DFT results

Task: estimate the r²SCAN result for LiScNiSi in F4̄3m.
Answer: average volume per atom 13 Å³ per atom

Task: estimate the HSEsol result for CsAgZnTiS4 in P2.
Answer: average volume per atom 30 Å³ per atom

Q: What does r²SCAN give for Pt₃In₂Se₂ in R3̄m?
A: The average volume per atom is 20 Å³ per atom.

Task: estimate the r²SCAN result for Ca₂LaIr in Pnma.
Answer: average volume per atom 31 Å³ per atom

Task: estimate the r²SCAN+U result for BeFeSiO4 in R-3.
Answer: average volume per atom 11 Å³ per atom

Q: What does r²SCAN give for Y₉Sn₄Se₁₀ in Cmmm?
A: The average volume per atom is 26 Å³ per atom.

Q: What does r²SCAN give for Rb₃HgO(PO₄) in Cm?
A: The average volume per atom is 24 Å³ per atom.

Task: estimate the HSE06 result for Ag₂MgGeTe₄ in I4̄.
Answer: average volume per atom 32 Å³ per atom